Compound  Symmetry  Case  Method  Remark  Formation energy [eV]
In3GaSe2S2  P3m1  neutral In vacancy (next to 1 In and 3 Se), 32-atom cell, from the pure elements  DFT-LDA  doubtful: it includes the strain energy of another functional's geometry  2.89
ordered Ge$_{0.75}$Si$_{0.25}$  Cm, #8  neutral silicon antisite on the germanium site (site 8 of 9), 36-site supercell, μ_Ge at the Ge-rich limit  GGA-PBE  -  0.00
delafossite CuInO2  R-3m  neutral O interstitial, 28-atom cell, from the pure elements  PBE+D4  doubtful: it includes the strain energy of another functional's geometry  -0.83
2H-copper aluminum oxide  -  neutral aluminum antisite on the copper site, 32-atom simulation cell, with respect to the elemental phases  GGA-PBEsol  -  -0.49
Cd2MgZnS3Te  Pm  neutral S interstitial, 32-atom cell, from the pure elements  r2SCAN+SOC  doubtful: it includes the strain energy of another functional's geometry  1.29
ordered Sc$_{0.5}$Al$_{0.5}$N  C2/m, #12  neutral aluminum antisite on the scandium site (site 1 of 2), 24-atom simulation cell, with respect to the elemental phases  r²SCAN  -  1.45
VCr₂SeSTe₄  -  neutral chromium-on-tellurium antisite defect (Cr_Te) (site 2 of 4) in a sheet, 27-atom supercell, elemental reference states  r²SCAN  not the ground state; doubtful: it includes the strain energy of another functional's geometry  0.77
ordered InP$_{0.5}$As$_{0.5}$  Pm, #6  neutral arsenic antisite on the indium site (site 6 of 6), 24-atom simulation cell, with respect to the elemental phases  GGA-PBEsol  -  1.59
WN  P63/mmc  neutral N interstitial, 32-atom cell, N-rich  r²SCAN  doubtful: it includes the strain energy of another functional's geometry  5.64
YSc$_{2}$N$_{3}$  C2/m, #12  neutral vacant scandium site (site 1 of 2), 24-atom simulation cell, with respect to the elemental phases  GGA-PBE  doubtful  9.25
demicheleite-(Br) (bismuth sulfobromide)  -  neutral vacant sulfur site, 24-atom simulation cell, with respect to the elemental phases  DFT-LDA  doubtful: it includes the strain energy of another functional's geometry  1.74
CoNi3Si8  Pmmm  neutral Co-on-Si antisite (next to 4 Ni), 24-atom cell, from the pure elements  PET-OMat-S (machine-learned potential)  -  0.34
Ga2AlAs3  P21  neutral Al vacancy, 24-atom cell, from the pure elements  PET-OMAD-S+D3(BJ) (machine-learned potential)  -  3.54
CSi7  Amm2  neutral C vacancy, 32-atom cell, C-rich  r²SCAN  doubtful: it includes the strain energy of another functional's geometry  1.42
Ga$_{2}$NAs  P3m1, #156  neutral interstitial arsenic, 32-atom simulation cell, with respect to the elemental phases  MACE-MPA-0 (machine-learned potential)  -  2.44
Sb₂SSeTe  R3m, no. 160  Sᵢ⁰, 35-atom supercell, elemental reference states  LAK  doubtful: it includes the strain energy of another functional's geometry  1.89
gallium phosphide  R$\bar{3}$m, #166  neutral interstitial gallium, 28-site supercell, μ_Ga at the Ga-rich limit  GGA-PBE  doubtful: it includes the strain energy of another functional's geometry  3.30
Al$_{4}$GeSiS$_{10}$  Pmn2$_{1}$, #31  neutral vacant sulfur site (site 4 of 8), 32-atom simulation cell, with respect to the elemental phases  GGA-PBEsol  doubtful: it includes the strain energy of another functional's geometry  0.92
ScTaReZn  F$\bar{4}$3m, #216  neutral vacant zinc site, 32-atom simulation cell, with respect to the elemental phases  MACE-MPA-0 (machine-learned potential)  -  1.49
CoNiSi$_{4}$  R$\bar{3}$m, #166  neutral vacant cobalt site, 24-atom simulation cell, with respect to the elemental phases  DFT-LDA  doubtful: it includes the strain energy of another functional's geometry  3.39
In$_{4}$GaAlP$_{6}$  P1, #1  neutral interstitial hydrogen, 36-atom simulation cell, with respect to the elemental phases  GGA-PBEsol  doubtful  1.42
IrO2  P42/mnm  neutral B interstitial, 24-atom cell, Ir-rich  r²SCAN  doubtful: it includes the strain energy of another functional's geometry  0.12
indium arsenide  Imm2, #44  neutral indium antisite on the arsenic site, biaxially strained by +2.25% in the (110) plane, supercell of 32 atoms, arsenic-rich  PET-OMat-S (machine-learned potential)  -  2.16
SiO2  Pna21  neutral Li interstitial, 24-atom cell, Si-rich  PET-OMat-S (machine-learned potential)  -  0.28